SiHF3 on the Mo/Si-terminated (110) surface of tetragonal MoSi2 | detailed balance with unit sticking on r2SCAN+rVV10//rev-vdW-DF2 (remark: the same calculation in rev-vdW-DF2 missed its lab check on binding energies) | log10 of the desorption rate constant in s⁻¹ at 200 °C: 3.6 | log10 of the desorption rate constant in s⁻¹ at 300 °C: 5.7 | log10 of the desorption rate constant in s⁻¹ at 400 °C: 7.2
HN(CH3)2 adsorbed on Al-terminated Al3Ti(110) | detailed balance with unit sticking on r2SCAN+rVV10//rev-vdW-DF2 (remark: the same calculation in rev-vdW-DF2 missed its lab check on binding energies) | log10 of the desorption rate constant in s⁻¹ at 200 °C: 4.6 | log10 of the desorption rate constant in s⁻¹ at 300 °C: 6.7 | log10 of the desorption rate constant in s⁻¹ at 400 °C: 8.1
Cl_ad on W(110) | detailed balance with unit sticking on optB88-vdW//rev-vdW-DF2 (remark: the same calculation in rev-vdW-DF2 missed its lab check on binding energies) | log10 of the desorption rate constant in s⁻¹ at 200 °C: -29.6 | log10 of the desorption rate constant in s⁻¹ at 300 °C: -21.9 | log10 of the desorption rate constant in s⁻¹ at 400 °C: -16.5
BH2N(C(CH3)(NCH3))(CH3) adsorbed on Ru(10-11) | detailed balance with unit sticking on r2SCAN+rVV10//rev-vdW-DF2 (remark: the same calculation in rev-vdW-DF2 missed its lab check on binding energies) | log10 of the desorption rate constant in s⁻¹ at 200 °C: -25.9 | log10 of the desorption rate constant in s⁻¹ at 300 °C: -17.8 | log10 of the desorption rate constant in s⁻¹ at 400 °C: -12.1
SiH3F* on TiSi2(131) (C54 phase, Si/Ti termination, cell with a < b < c) | detailed balance with unit sticking on RPBE//rev-vdW-DF2 (remark: the same calculation in rev-vdW-DF2 missed its lab check on binding energies) | log10 of the desorption rate constant in s⁻¹ at 200 °C: 10.3 | log10 of the desorption rate constant in s⁻¹ at 300 °C: 11.4 | log10 of the desorption rate constant in s⁻¹ at 400 °C: 12.1
cyclo-C(CH2CH3)CH2CH2CH2CH/NiAl(110) (Al/Ni termination) | detailed balance with unit sticking on optB88-vdW//rev-vdW-DF2 (remark: the same calculation in rev-vdW-DF2 missed its lab check on binding energies) | log10 of the desorption rate constant in s⁻¹ at 200 °C: 8.6 | log10 of the desorption rate constant in s⁻¹ at 300 °C: 10.0 | log10 of the desorption rate constant in s⁻¹ at 400 °C: 10.9
adsorbed CH3 on Mo(321) | detailed balance with unit sticking on r2SCAN+rVV10//rev-vdW-DF2 (remark: the same calculation in rev-vdW-DF2 missed its lab check on binding energies) | log10 of the desorption rate constant in s⁻¹ at 200 °C: -13.0 | log10 of the desorption rate constant in s⁻¹ at 300 °C: -8.0 | log10 of the desorption rate constant in s⁻¹ at 400 °C: -4.4
adsorbed C6H6 on Ni(111) | detailed balance with unit sticking on rev-vdW-DF2 (remark: this method missed its lab check on binding energies) | log10 of the desorption rate constant in s⁻¹ at 200 °C: -2.1 | log10 of the desorption rate constant in s⁻¹ at 300 °C: 1.2 | log10 of the desorption rate constant in s⁻¹ at 400 °C: 3.5
SiCl3OCH(CH2N(CH3)2)(CH3) surface species on (100)-oriented, Ni-terminated delta-Ni2Si (axes chosen so that b < a < c) | detailed balance with unit sticking on r2SCAN+rVV10//rev-vdW-DF2 (remark: the same calculation in rev-vdW-DF2 missed its lab check on binding energies) | log10 of the desorption rate constant in s⁻¹ at 200 °C: -1.6 | log10 of the desorption rate constant in s⁻¹ at 300 °C: 1.9 | log10 of the desorption rate constant in s⁻¹ at 400 °C: 4.3
CH3CHCH2 surface species on a RuAl(100) slab with aluminum termination | detailed balance with unit sticking on optB88-vdW//rev-vdW-DF2 (remark: the same calculation in rev-vdW-DF2 missed its lab check on binding energies) | log10 of the desorption rate constant in s⁻¹ at 200 °C: 7.3 | log10 of the desorption rate constant in s⁻¹ at 300 °C: 9.0 | log10 of the desorption rate constant in s⁻¹ at 400 °C: 10.2
Al(CH3)2F adsorbed on Al/Rh-terminated RhAl(110) | detailed balance with unit sticking on rev-vdW-DF2 (remark: this method missed its lab check on binding energies) | log10 of the desorption rate constant in s⁻¹ at 200 °C: 0.9 | log10 of the desorption rate constant in s⁻¹ at 300 °C: 3.9 | log10 of the desorption rate constant in s⁻¹ at 400 °C: 6.0
adsorbed SiO on Ir(211) | detailed balance with unit sticking on rev-vdW-DF2 (remark: this method missed its lab check on binding energies) | log10 of the desorption rate constant in s⁻¹ at 200 °C: -24.8 | log10 of the desorption rate constant in s⁻¹ at 300 °C: -17.6 | log10 of the desorption rate constant in s⁻¹ at 400 °C: -12.5
adsorbed Al(CH3)2F on Rh(111) | detailed balance with unit sticking on rev-vdW-DF2 (remark: this method missed its lab check on binding energies; some starts fell apart, so it may be short-lived) | log10 of the desorption rate constant in s⁻¹ at 200 °C: -2.5 | log10 of the desorption rate constant in s⁻¹ at 300 °C: 0.9 | log10 of the desorption rate constant in s⁻¹ at 400 °C: 3.3
H2 adsorbed on Sc/Si-terminated ScSi(010) (axes c < a < b) | detailed balance with unit sticking on r2SCAN+rVV10//rev-vdW-DF2 (remark: the same calculation in rev-vdW-DF2 missed its lab check on binding energies) | log10 of the desorption rate constant in s⁻¹ at 200 °C: 11.7 | log10 of the desorption rate constant in s⁻¹ at 300 °C: 11.9 | log10 of the desorption rate constant in s⁻¹ at 400 °C: 12.1
SiH3CH2CHCH2 adsorbed on Si-terminated NiSi2(111) | detailed balance with unit sticking on rev-vdW-DF2 (remark: this method missed its lab check on binding energies) | log10 of the desorption rate constant in s⁻¹ at 200 °C: 7.6 | log10 of the desorption rate constant in s⁻¹ at 300 °C: 9.4 | log10 of the desorption rate constant in s⁻¹ at 400 °C: 10.7
adsorbed SiF2I2 on Ni/Si-terminated NiSi(111) | detailed balance with unit sticking on optB88-vdW//rev-vdW-DF2 (remark: the same calculation in rev-vdW-DF2 missed its lab check on binding energies) | log10 of the desorption rate constant in s⁻¹ at 200 °C: 10.6 | log10 of the desorption rate constant in s⁻¹ at 300 °C: 11.6 | log10 of the desorption rate constant in s⁻¹ at 400 °C: 12.3
Ti(CH3)Cl3/γ-TiAl(110) (Al-terminated) | detailed balance with unit sticking on RPBE//rev-vdW-DF2 (remark: the same calculation in rev-vdW-DF2 missed its lab check on binding energies) | log10 of the desorption rate constant in s⁻¹ at 200 °C: 7.5 | log10 of the desorption rate constant in s⁻¹ at 300 °C: 9.4 | log10 of the desorption rate constant in s⁻¹ at 400 °C: 10.7
CH3OH adsorbed on Si-terminated CoSi2(111) | detailed balance with unit sticking on r2SCAN+rVV10//rev-vdW-DF2 (remark: the same calculation in rev-vdW-DF2 missed its lab check on binding energies) | log10 of the desorption rate constant in s⁻¹ at 200 °C: 9.3 | log10 of the desorption rate constant in s⁻¹ at 300 °C: 10.4 | log10 of the desorption rate constant in s⁻¹ at 400 °C: 11.1
HfCl4 adsorbed on Hf/N-terminated HfN(100) | detailed balance with unit sticking on rev-vdW-DF2 (remark: this method missed its lab check on binding energies; the program warned about an electronic state) | log10 of the desorption rate constant in s⁻¹ at 200 °C: -27.5 | log10 of the desorption rate constant in s⁻¹ at 300 °C: -19.6 | log10 of the desorption rate constant in s⁻¹ at 400 °C: -14.1
AlH(CH3)Cl adsorbed on Al-terminated theta-CuAl2(001) | detailed balance with unit sticking on optB88-vdW//rev-vdW-DF2 (remark: the same calculation in rev-vdW-DF2 missed its lab check on binding energies) | log10 of the desorption rate constant in s⁻¹ at 200 °C: -0.7 | log10 of the desorption rate constant in s⁻¹ at 300 °C: 2.5 | log10 of the desorption rate constant in s⁻¹ at 400 °C: 4.6
adsorbed CH3I on Co(0001) | detailed balance with unit sticking on optB88-vdW//rev-vdW-DF2 (remark: the same calculation in rev-vdW-DF2 missed its lab check on binding energies) | log10 of the desorption rate constant in s⁻¹ at 200 °C: 5.6 | log10 of the desorption rate constant in s⁻¹ at 300 °C: 7.1 | log10 of the desorption rate constant in s⁻¹ at 400 °C: 8.2
Si2H6 adsorbed on Co/Si-terminated CoSi(100) | detailed balance with unit sticking on r2SCAN+rVV10//rev-vdW-DF2 (remark: the same calculation in rev-vdW-DF2 missed its lab check on binding energies; some starts fell apart, so it may be short-lived; the slab's lower magnetic state isn't used) | log10 of the desorption rate constant in s⁻¹ at 200 °C: -11.0 | log10 of the desorption rate constant in s⁻¹ at 300 °C: -6.1 | log10 of the desorption rate constant in s⁻¹ at 400 °C: -2.7
CH3CHCH2 adsorbed on Si-terminated MnP-type RhSi(011) (axes b < a < c) | detailed balance with unit sticking on r2SCAN+rVV10//rev-vdW-DF2 (remark: the same calculation in rev-vdW-DF2 missed its lab check on binding energies) | log10 of the desorption rate constant in s⁻¹ at 200 °C: 6.8 | log10 of the desorption rate constant in s⁻¹ at 300 °C: 8.7 | log10 of the desorption rate constant in s⁻¹ at 400 °C: 10.0
IrF3 adsorbed on Al/Ir-terminated IrAl(110) | detailed balance with unit sticking on optB88-vdW//rev-vdW-DF2 (remark: the same calculation in rev-vdW-DF2 missed its lab check on binding energies) | log10 of the desorption rate constant in s⁻¹ at 200 °C: -38.2 | log10 of the desorption rate constant in s⁻¹ at 300 °C: -28.3 | log10 of the desorption rate constant in s⁻¹ at 400 °C: -21.4